Within r2SCAN+rVV10 and r2SCAN, Ba2SnSe3F2 [Pnma] is found to have an electron polaron binding of 66 meV and an electron polaron mass of 1.4 m_e.

Within HSEsol, spinel ZnFe2O4 [Fd-3m] (remark: in its own antiferromagnetic order) is found to have a net moment of 0.0 μB per atom.

SrPtZn intermetallic [#129] was studied in DFT (r2SCAN), where its field gradient Vzz (Pt) equals -6.87 ×10²¹ V/m² and its field gradient's asymmetry (Pt) equals 0.00.

the lithiophosphate-structured Li3PO4(010)/Pb(111) interface was studied in r2SCAN+rVV10, where its spacing equals 3.02 Å.